First-principles data

- O8 Sn1 Ti3 (space group No. 21): SCAN+rVV10 energy of mixing from TiO2 and SnO2 in the I41/amd structure 21.39 meV/atom